First-principles data

Crystal & Method & Result \\
\hline
cubic InAs(111)A covered by hexagonal Y₅Ge₃(0001) & r2SCAN+rVV10 & shortest interfacial contact distance 2.56 Å; interface dipole Δ -2.23 eV \\
double perovskite Ca₃WO₆(101̄) covered by 3C-Ag(110), lattice match 2 & r2SCAN+rVV10 & shortest interfacial contact distance 2.20 Å; interface dipole Δ 0.458 eV \\
tetragonal CuAlSe₂(110) covered by tetragonal YSi₂(001) & r2SCAN+rVV10 & shortest interfacial contact distance 2.26 Å; interface dipole Δ -0.543 eV \\
cubic CdS(111)A covered by hexagonal Re(0001) & r2SCAN+rVV10 & shortest interfacial contact distance 2.32 Å; interface dipole Δ 0.439 eV \\
cubic MnS(100) covered by body-centered cubic Ta(100) & r2SCAN+rVV10 & shortest interfacial contact distance 2.53 Å; interface dipole Δ 0.283 eV \\
I4/mmm Gd2BiO2(001) on F-43m ZnSe(110) & r2SCAN+rVV10 & shortest interfacial contact distance 3.10 Å; interface dipole Δ 0.155 eV \\
cubic Rb₂O(111) covered by cubic ScPt(111) & r2SCAN+rVV10 & shortest interfacial contact distance 2.01 Å; interface dipole Δ 3.27 eV \\
tetragonal Ca₄As₂O(001) covered by TiAl3-type NbGa₃(101) & r2SCAN+rVV10 & shortest interfacial contact distance 2.48 Å; interface dipole Δ 1.72 eV \\
hexagonal BN(0001) covered by cubic VN(100) & r2SCAN+rVV10 & shortest interfacial contact distance 3.07 Å; interface dipole Δ 0.416 eV \\
cubic C(111) covered by rhombohedral RbNdS₂(101̄4), lattice match 3 & r2SCAN+rVV10 & shortest interfacial contact distance 1.86 Å \\
Pmmn RuB2(110) on I41/amd Mg2NF(101) & r2SCAN+rVV10 & shortest interfacial contact distance 1.46 Å; interface dipole Δ 2.38 eV \\
tetragonal AlInP₂(001) [zincblende (100)] covered by orthorhombic FeB(001) & r2SCAN+rVV10 & shortest interfacial contact distance 2.10 Å \\
cubic ZnTe(110) covered by face-centered cubic Pt(111), lattice match 2 & r2SCAN+rVV10 & shortest interfacial contact distance 2.47 Å; interface dipole Δ 1.49 eV \\
Pmmn RuB2(001) on I41/amd ScVO4(101) & r2SCAN+rVV10 & shortest interfacial contact distance 2.12 Å; interface dipole Δ 0.0708 eV \\
tetragonal Sr₄As₂O(001) covered by C49 ZrSi₂(010) & r2SCAN+rVV10 & shortest interfacial contact distance 2.57 Å \\
Cmcm TiSi2(010) on Pm-3m CsHgF3(100) & r2SCAN+rVV10 & shortest interfacial contact distance 1.85 Å; interface dipole Δ -0.863 eV \\
orthorhombic Si₂N₂O(110) covered by orthorhombic NiSi(001) & r2SCAN+rVV10 & shortest interfacial contact distance 1.75 Å; interface dipole Δ -0.180 eV \\
α-Li₂O(111) covered by CsCl-type TbMg(100) & r2SCAN+rVV10 & shortest interfacial contact distance 2.31 Å; interface dipole Δ 2.47 eV \\
o-Zr₃N₄(100) covered by fcc Cu(111) & r2SCAN+rVV10 & shortest interfacial contact distance 1.93 Å; interface dipole Δ 1.29 eV \\
I41/amd Mo2N(101) on C2/m GaTe(20-1) & r2SCAN+rVV10 & shortest interfacial contact distance 2.58 Å; interface dipole Δ -0.504 eV \\
α-GaF₃(011̄2) covered by cubic TbHg(110) & r2SCAN+rVV10 & shortest interfacial contact distance 2.10 Å; interface dipole Δ -3.63 eV \\
P63/mmc Ru(0001) on R-3m Bi2Te2S(0001) & r2SCAN+rVV10 & shortest interfacial contact distance 2.59 Å; interface dipole Δ 0.743 eV \\
orthorhombic ScAlN₂(100) [wurtzite (11-20)] covered by α-Co₂Si(001) & r2SCAN+rVV10 & shortest interfacial contact distance 1.82 Å; interface dipole Δ 0.327 eV \\
α-CaF₂(110) covered by hexagonal TaB₂(101̄1) & r2SCAN+rVV10 & shortest interfacial contact distance 2.14 Å; interface dipole Δ 2.23 eV \\